Simulation summary

compound  case  theory  remark  result
a free-standing (101) film of 6 cation layers cut from anatase (I41/amd) TiO2  2×1 cell, bare, doped with 2 Lu for Ti and 1 O vacancy per 39 Å² cell, dopants in the middle layers  PBEsol on r2SCAN+rVV10 geometries  not checked against measurements  solution energy (taking up bixbyite Lu2O3 and giving off rutile TiO2) 0.971 eV per Lu; magnitude of the change on doping in the vacuum-level step 0.46 eV
M-phase (P21/c) Hf0.5Zr0.5O2 (001) film with 6 layers of metal ions and vacuum on both sides  alternate Hf and Zr planes, 2×1 cell, no passivation, 2 Lu for Hf and 1 V_O per 53 Å² of cell area, dopants in the topmost cation layer of the face with the lower vacuum level before doping  one-shot HSE06 on r2SCAN+rVV10 orbitals and geometries  not checked against measurements  solution energy (taking up bixbyite Lu2O3 and giving off monoclinic HfO2) 0.053 eV per Lu